Computed values

| compound | symmetry | system | measured | functional | remark | result |
|---|---|---|---|---|---|---|
| antimonselite (diantimony triselenide) | - | - | a = 11.68 Å (300 K, on the paper's own axes), density 5.81 g/cm³ (orthorhombic, 298 K) | r²SCAN+rVV10 | - | a 12.03 Å; lattice constant b 3.991 Å; lattice constant c 11.57 Å; density 5.742 g/cm³; average nearest-neighbor distance 2.645 Å |
| Al3 As2 Sb1 | I4̄m2 | - | - | PBEsol | without LO-TO splitting | highest optical phonon frequency at Γ 365 cm-1 |
| Be1 Cd4 Se5 | I4̄ | in the BeHg₄Se₅ lattice | - | HISS | - | calculated band-gap energy 2.3 eV |
| Sr3SiO5 | P-43m | - | - | M05 | - | calculated band-gap energy 5.7 eV |
| Cd2 Mg1 S4 Zn1 | R3m | - | - | GAM | - | calculated lowest direct band-gap energy E_dir 1.805 eV |
| Cl1 Sb1 Se1 | C2/m | - | - | PET-MAD-S 1.6+D3(BJ) (machine-learned potential) | - | lowest zone-centre optic mode frequency (negative when imaginary) 40.38 cm-1 |
| Sb1 Sc2 Te1 | P6̄m2 | - | - | optPBE-vdW | - | formation energy -1.1 eV/atom |
| Au1 Ga1 Zr1 | F4̄3m | -0.75% uniaxial strain parallel to [001] | - | SevenNet-l3i5 (machine-learned potential) | - | E_strained − E_unstrained 0.258 meV/atom; uniaxial tensile stress (negative in compression) -0.519 GPa |